LaCu3S3 (space group P-31m) by DFT-r2SCAN → pressure derivative of the band gap -10.2 meV/GPa, calculated bandgap volume deformation potential αV 0.83 eV, calculated change in the smallest direct energy gap per unit volumetric strain -1.30 eV, bulk modulus 81.2 GPa